Simulation summary

Compound & System & Theory & Result \\
\hline
gas-phase reaction AlMe2Cl(NMe3) → AlMe2Cl + NMe3 & - & PBE0-D3(BJ) & R(Al-N_LG) in the reactant, LG = leaving group 2.062 Å; cumulative Wiberg-Mayer bond order of the leaving ligand to the remaining fragment 0.39; compliance-based force constant of the bond that breaks 112 N/m; net charge on the dissociating ligand in the undissociated reactant from Bader analysis 0.02 e; bond snapping energy (electronic, unrelaxed fragments) 177 kJ/mol \\
gas-phase reaction AlMe2(NiPr2) → AlMe2 + NiPr2 & - & PBE0-D3(BJ) & R(Al-N_LG) in the reactant, LG = leaving group 1.788 Å; cumulative Wiberg-Mayer bond order of the leaving ligand to the remaining fragment 0.94; compliance-based force constant of the bond that breaks 357 N/m; net charge on the dissociating ligand in the undissociated reactant from Bader analysis -0.80 e; bond snapping energy (electronic, unrelaxed fragments) 397 kJ/mol \\
gas-phase reaction Al(iPr-fmd)3 → Al(iPr-fmd)2 + iPr-fmd & iPr-fmd: N,N'-diisopropylformamidinato & PBE0-D3(BJ) & R(Al-N_LG) in the reactant, LG = leaving group 2.011 Å; cumulative Wiberg-Mayer bond order of the leaving ligand to the remaining fragment 0.87; net charge on the dissociating ligand in the undissociated reactant from Bader analysis -0.84 e; bond snapping energy (electronic, unrelaxed fragments) 504 kJ/mol \\